When TlAlSe2 [I4/mcm] is calculated with DFT-PBEsol, the calculated lowest direct bandgap is 0.354 eV.
When Li2TiWF12 [R-3m] (under biaxial strain of +3% in the (0001) plane, other dimensions fixed) is calculated with DFT (LDA), the calculated lowest direct bandgap is 2.745 eV.
We ran hybrid DFT (HSE06) on half-Heusler ScAuSn [F-43m] (+3% uniaxial strain along [001], other dimensions held) and found that its calculated lowest direct bandgap is 1.595 eV.
When Cs2AgGaCl6 [P-3m1] (uniaxial strain ε = +1.6% along [0001]) is calculated with HSE06@PBE, the calculated lowest direct bandgap is 3.912 eV.